Within RPBE//r2SCAN+rVV10, the reaction Al(HCOO)3* → Al vacancy + Al(HCOO)3(g) at a top Al atom (originally bonded to 6 F) on alpha-AlF₃ (011̄2), 6-fold coordinated site (surface area of 1.92 nm² per cell) (remark: not checked against measurements; a state may be metastable) is found to have a desorption energy of the etching product of 2.85 eV.

The reaction GaBr* + 2 F* → GaF2Br(g) at the added Ga atom (originally bonded to 6 F) on GaF₃(011̄2) + 1 GaF₃ unit (surface area of 2.01 nm² per cell) was studied in rev-vdW-DF2//r2SCAN+rVV10 (remark: not checked against measurements), where its desorption energy of the etching product equals 2.08 eV.